Computed values

When a substitutional Os impurity at the Zr site (Os_Zr) in monoclinic ZrO2 in P2_1/c, #14 (charge 0, spin 1, about C1 symmetry, nucleus: Zr with 7 O at 2.04 to 2.31 Å, 3.41 Å from the atom with the most spin) is calculated with r²SCAN on HSE06 geometries (remark: not checked against measurements), the quadrupole coupling eQVzz/h of ⁹¹Zr is -26.7 MHz.

We ran r²SCAN on HSE06 geometries on the F–Ta complex (F_O–Ta_Hf) in ordered Hf0.5Zr0.5O2 in Pc, #7 (polar orthorhombic phase, Hf and Zr in alternate (001) planes, charge -1, spin 1/2, on the O site with 2 Hf and 2 Zr at a mean 2.19 Å, about C1 symmetry, nucleus: Zr with 6 O at 1.99 to 2.29 Å and 1 F at 2.33 Å, 3.88 Å from the atom with the most spin) (remark: not checked against measurements; this charge is never the stable one) and found that its quadrupole coupling eQVzz/h of ⁹¹Zr is 26.0 MHz.